First-principles data

We ran PBEsol (partly with r²SCAN force constants) + T-matrix on silicon-site copper in zinc-blende SiC (charge-neutral, N↑ − N↓ = 3) (remark: not checked against measurements; leaves out scattering by the defect's spin or reorientation; from a small supercell, whose images affect the defect strongly) and found that its phonon-scattering resonance frequency f_res is 5.0 THz.